Computed values

Hg2PbP2 in P-4m2, No. 115 was studied in DFT-PBE, where its C33 equals 88.98 GPa and its C44 equals 9.16 GPa.
Within DFT-PBEsol, ordered Ga0.5In0.5N in R-3m, No. 166 is found to have a C33 of 413.9 GPa, a C44 of 107.5 GPa, a polycrystalline Poisson's ratio ν (Hill average) of 0.302, an aggregate compressional wave velocity V_P of 6.319 km s⁻¹, a v_t (polycrystal) of 3.365 km s⁻¹ and a Debye temperature (elastic) of 503.6 K.